First-principles data

Calculations on polar orthorhombic (Pca21) Hf0.5Zr0.5O2 with Sc on 12.5% of the cation sites and compensating vacancies on 3.12% of the O sites ((001)-oriented film at 0% epitaxial strain, biaxial, one Hf14Zr14Sc4O62 special quasirandom structure, uniform switching through the Pbcm phase, oxygen ions passing through the cation planes) with LDA (remark: the same calculation in r2SCAN+rVV10 missed its lab check; real films switch at far lower fields) yield an intrinsic coercive field from the maximum slope of the switching path, forward of 19.3 MV/cm and an intrinsic coercive field for backward switching, from the steepest slope of the energy path of 20.7 MV/cm.
With r²SCAN, we obtain for the polar o-phase of Hf0.5Zr0.5O2 (Pca2₁) (uniform switching with polar-spacer interchange, (011) film, ε_biax = -3%, one quasirandom Hf16Zr16O64 cell) (remark: the same calculation in r2SCAN+rVV10 missed its lab check; real films switch at far lower fields) an intrinsic coercive field from the maximum slope of the switching path, forward of 11.6 MV/cm and an intrinsic coercive field for backward switching, from the steepest slope of the energy path of 11.6 MV/cm.
Calculations on wurtzite Al0.67Sc0.33N with C and O substituting for 4.17% and 4.17% of the anions, respectively (unstressed, one Al32Sc16C2N44O2 SQS, uniform polarity inversion across the flat-layer hexagonal state) with r²SCAN (remark: the same calculation in r2SCAN+rVV10 missed its lab check; real films switch at far lower fields) yield an intrinsic coercive field from the maximum slope of the switching path, forward of 13.8 MV/cm and an intrinsic coercive field for backward switching, from the steepest slope of the energy path of 10.2 MV/cm.
Calculations on Mg and Si co-doped wurtzite AlN (16.7% and 16.7% of cation sites, respectively) (Al32Mg8Si8N48 SQS (one configuration), (0001) film strained biaxially by +2%, homogeneous +P to -P or reverse switching through the layered hexagonal structure) with r2SCAN+rVV10 (remark: this method missed its lab check; real films switch at far lower fields) yield an intrinsic coercive field from the maximum slope of the switching path, forward of 30.8 MV/cm and an intrinsic coercive field for backward switching, from the steepest slope of the energy path of 30.8 MV/cm.